First-principles data

At the PBEsol level, the band of the antisymmetric Si-O stretch of O bonded to two Si (one mode per cell) at the reacting site before the step O-SiMe3* + SiH(NMe2)3 → O-SiH(NMe2)2* + SiMe3(NMe2) (earlier: SiMe3(NMe2) binds at O-H and loses NMe2 as HNMe2) on OH-terminated α-cristobalite SiO2(101) with 4.9 single Si-OH groups per nm² (cell covering 1.6 square nanometres) shows a mean length of the stretching bonds of 1.637 Å.